Calculated properties

| Formula | Symmetry | Functional | Electric field gradient V_zz at Fe [×10²¹ V/m²] | η_Q(Fe) | Electric field gradient V_zz at Sn [×10²¹ V/m²] | η_Q(Sn) |
|---|---|---|---|---|---|---|
| F6 Fe1 Sn1 | C2/m | r²SCAN+U | 19.7 | 0.01 | 3.76 | 0.09 |